{"compound": "AgBi3O6", "space_group": "P2/m, No. 10", "method": "HSE06", "atomic volume [A^3/atom]": 15.4}
{"compound": "InGa5P4As2", "space_group": "P1, No. 1", "method": "PBEsol", "atomic volume [A^3/atom]": 21.7}
{"compound": "Sr4TeSe3", "space_group": "R-3m, No. 166", "method": "PBEsol", "atomic volume [A^3/atom]": 31.2}
{"compound": "TaRhCo4", "space_group": "F-43m, No. 216", "method": "optB86b-vdW", "atomic volume [A^3/atom]": 12.1}